compound	symmetry	theory	remark	energy relative to the composition-weighted average of Ge3Si5C4 and Sn3Si5C4 in their Pm forms [meV per atom]
SnGe2Si5C4	Pm	DFT (r2SCAN)	doubtful: the cell and its end members may not have kept one structure	11.03